Calculated properties

* tetragonal Nb5 Te2 [I4/mmm]: rVV10 density 7.808 g/cm³, mean distance to the nearest neighbour 2.912 Å, lattice constant a 3.480 Å, lattice constant c 25.28 Å, mean distance from the Te site to its 5 nearest neighbours 2.946 Å
* trigonal Mo3 Ta4 W2 [P-3m1]: PBEsol+DMFT largest lasting moment of a d shell in the paramagnet 0.032 μB, largest instantaneous moment of a d shell 1.740 μB, mass enhancement of the quasiparticles 1.032
* orthorhombic C2 N2 Se3 [Pnma]: r2SCAN+D3(BJ) energy of formation 0.45 eV per atom
* tetragonal Cr1 Te4 V4 [I4/m]: r²SCAN lattice constant a 9.597 Å, lattice constant c 4.019 Å, density 6.874 g/cm³, mean distance to the nearest neighbour 2.578 Å
* Ca4Ni4Al [C2/m], +0.75% biaxial strain in the (010) plane: SevenNet-0 (machine-learned potential) volume 20.8 Å³ per atom
* tetragonal B2 Fe1 W2 [P4/mbm]: r²SCAN density of states within about 0.2 eV of the Fermi level 0.429 states/eV per atom, spin polarisation near the Fermi level 4.25 %, largest spin moment on one atom 2.319 μB
* WMoRuNi [Pmm2], -0.8% uniaxial strain along [010]: r²SCAN volume 13.9 Å³ per atom
* orthorhombic Ru1 Si1 Ti1 [Pnma], uniaxial strain ∥ [010]: -1%: GGA-PBEsol energy relative to the unstrained cell 0.724 meV/atom, uniaxial stress, positive in tension -1.596 GPa
* trigonal Cd2 Mg4 S5 Se1 [P3m1], [11-20], [0001] shear strain component = +4.5%: PET-MAD-S 1.6 (machine-learned potential) energy relative to the unstrained cell 2.656 meV/atom, shear stress 0.749 GPa
* monoclinic Hg1 Mn1 S1 Se1 [Cm]: r²SCAN largest spin moment on one atom 4.433 μB
* monoclinic Ga1 Ir1 [P21/c]: r2SCAN+D3(BJ) density of states within about 0.2 eV of the Fermi level 0.515 states/eV per atom
* CaS2C2O6F6 [R-3]: r2SCAN+D3(BJ) mean electron mass 0.90 electron masses
* cubic Ge1 P2 [Pa-3]: HSE calculated band gap 0.00 eV
* hexagonal Bi2 Cd1 Hf6 [P-62m]: TM density of states within about 0.2 eV of the Fermi level 0.528 states/eV per atom
* tetragonal Mo4 Ti3 [I4/mmm], +1.6% biaxial strain parallel to (001), zero out-of-plane strain: r²SCAN density of states within about 0.2 eV of the Fermi level 1.026 states/eV per atom, energy relative to the unstrained cell 11.36 meV/atom, mean in-plane stress, positive in tension 6.891 GPa
* monoclinic Sn1 Te4 W1 [Cm]: r²SCAN calculated band gap 0.00 eV